DFT results

Calculations on the (110) surface of Y3CuO6 in P-1 (11.5 Å film) with HSE06 yield an ionisation energy of 6.6 eV.

With HSE12, we obtain for a (11-20) slab of LiAuH2 in R-3m, rhombohedral (film 7.8 angstroms in thickness) an ionisation energy of 5.4 eV.

Calculations on the (11-20) surface of Cd3STe2 in P3m1 (8.9 Å film) with HISS yield an ionisation energy of 6.2 eV.

With optB88-vdW, we obtain for a (11-20) film of BaZnGe (about 9 Å thick, with Ca for the outermost Ba) an ionisation energy of 3.6 eV.